First-principles data

Calculations on Ge3SnSeTe3 [P4/mmm] with PET-OMAD-S (machine-learned potential) yield a C44 of 9.96 GPa, a Poisson's ratio from the Hill-averaged bulk and shear moduli of 0.292, a polycrystalline P-wave velocity of 3.644 km s⁻¹, a shear sound speed (polycrystalline) of 1.974 km s⁻¹ and an elastic Debye temperature θ_D of 220.9 K.